Calculated properties

1. gaseous Si(OMe)2, name: dimethoxosilicon: G0W0@ωB97X-D3(BJ)//ωB97X-D3(BJ) (remark: not checked against measurements) ionisation energy of occupied level 11, counted from the highest, degenerate levels grouped 22.7 eV, ionisation energy of occupied level 12, counted from the highest, degenerate levels grouped 31.2 eV